Computed values

B2 ScRu (Pm-3m), (110) surface, 13.6 Å film by PW91 => WF 4.14 eV
GaAs (R-3m), neutral V(Ga) defect, 28-atom host supercell by LDA => calculated energy separation between the highest filled and lowest empty states 0.000 eV
2H-NbSe2 (P63/mmc), neutral Se vacancy, 24-atom cell by r2SCAN+D3(BJ) (remark: doubtful) => average DOS within approximately ±0.4 eV of the Fermi level 0.497 states/eV per atom
ordered Hg0.5Zn0.5F2 (Cmmm), (100) surface plane, 14.0 Å thick by LDA => specific surface energy 0.44 J m⁻²
Si6C5Ge (Pmm2) by WC => average DOS within approximately ±0.4 eV of the Fermi level 0.079 states/eV per atom
MnAu2 (I4/mmm) by PBEsol => V/N 16.2 Å³/atom
Co5AgPd (P21/m) by r2SCAN+rVV10 => calculated electronic band gap 0.00 eV
ordered Sb2Se1.5S0.5Te (Pm) by r2SCAN+D4 => V/N 28.6 Å³/atom
BiCuSeO (P4/nmm), (100) surface plane, 7.7 Å thick by LDA => average nearest-neighbour interatomic distance 2.248 angstrom, slab thickness between the outermost nuclei 5.902 angstrom, min. internuclear distance 2.094 angstrom
Re3Se4Cl (P-1), ultrathin sheet, 1L by HSE06@PBE => electron affinity χ 4.88 eV
ordered WSi1.5Ge0.5 (Amm2), neutral V(Ge) defect, 36-atom supercell, elemental reference states by LAK (remark: doubtful: it includes the strain energy of another functional's geometry) => formation enthalpy 1.69 eV
WSSe (R3m), ultrathin sheet, 1L by PET-OMat-S+D3(BJ) (machine-learned potential) => cleavage energy Ecl 0.55 J m⁻²
β-Ti3Au, Pt(Au) defect, 1 out of 8 by LDA (remark: doubtful: it includes the strain energy of another functional's geometry) => substitution energy E_sub -1.05 eV
NbWO4 (P-421m), (100) surface plane, 9.9 Å thick by PBEsol => WF 5.10 eV
pyrite-type PdAs2, (001) surface plane, 12.0 Å thick by optB88-vdW (remark: doubtful: it includes the strain energy of another functional's geometry) => specific surface energy 1.01 J m⁻²
NbWCN (Pmm2) by LDA => average DOS within approximately ±0.4 eV of the Fermi level 0.130 states/eV per atom
FeB-type YNi, (010) surface plane, 8.1 Å thick by PBEsol => specific surface energy 1.44 J m⁻²
graphite (C) (P63/mmc), ultrathin sheet, number of layers: 4 by LDA => lowest zone-center optical phonon frequency (negative if imaginary) 19.76 cm^-1
pyrite CuS2, Te(S) defect, 12.5% Te substitution by PBE+D3(BJ) => average DOS within approximately ±0.4 eV of the Fermi level 0.519 states/eV per atom
chalcopyrite AgGaS2, (110) surface plane, 4.1 Å thick by PBEsol (remark: doubtful: it includes the strain energy of another functional's geometry) => specific surface energy 0.37 J m⁻²
Hf2Zr3NbN6 (P2/m), C(N) defect (next to 1 Hf, 1 Nb and 4 Zr), 1 out of 12 by PBE => average DOS within approximately ±0.4 eV of the Fermi level 0.310 states/eV per atom
AgGaO2 (P3m1), (11-20) surface plane, 9.6 Å thick by PBE (remark: doubtful: the cells may differ in a second way, such as a distortion that only some of them made, so their differences needn't come from the stated change) => electron affinity χ 5.75 eV
β-Co, (111) surface plane, 6.0 Å thick by MEAM (force field) => specific surface energy 2.09 J m⁻²; vs experimental value: Co (Fm-3m): mean surface energy 2.282 J/m² (high temperature, near melting point)
Sn2Ge3Si7 (P3m1) by SCAN => average DOS within approximately ±0.4 eV of the Fermi level 0.093 states/eV per atom
TiSiGe (F222), (110) surface plane, 8.4 Å thick by PBEsol => specific surface energy 2.14 J m⁻²
Hf2Sn2S3TeSe4 (Pm) by revPBE (remark: doubtful: it includes the strain energy of another functional's geometry) => enthalpy of formation -0.78 eV atom⁻¹
cubic KBH4 (F-43m), (110) surface plane, 11.9 Å thick by r2SCAN (remark: doubtful: it includes the strain energy of another functional's geometry) => specific surface energy 0.25 J m⁻²
CuPt-ordered GaAlAs2 (R3m), Hg substituting for Ga, 1 in 7 by PBE => calculated widest band gap in the vicinity of the Fermi level 0.832 eV, calculated energy separation between the highest filled and lowest empty states 0.000 eV
Si4CGe3 (Cm), (010) surface plane, 7.3 Å thick by PBEsol (remark: doubtful: it includes the strain energy of another functional's geometry) => specific surface energy 0.97 J m⁻²
delta-GaSe (P63mc), ultrathin sheet, 1L by PBE+D3(BJ) => electron affinity χ 3.82 eV; vs experimental value: GaSe (phase not stated): electron affinity 3.35 eV
TaSi2C2Sn (P3m1), (11-20) surface plane, 4.7 Å thick by PBE => average DOS within approximately ±0.2 eV of the Fermi level 0.479 states/eV per atom
TiFe, (110) thin film, approximately 12 Å thick, with Ru on the outermost Fe sites by AM05 => average DOS within approximately ±0.2 eV of the Fermi level 0.633 states/eV per atom